lithium iron arsenide(100) (P4/nmm), 7.5 Å film
functional: PBE
remark: doubtful
theoretical energy gap: 0.00 eV